Calculated properties

## triclinic CdSbS₃ (P-1, triclinic)
r2SCAN+rVV10 results
mean atomic volume: 24 Å³ per atom